According to PBEsol, monoclinic PbZrTa2Se8 [#8] has an atomic volume of 27.9 Å^3/atom.
According to vdW-DF2, BaSrCr2O6 [Fm-3m] (+2% biaxial strain in the (001) plane) has a magnetic moment per atom of 0.00 μ_B/atom.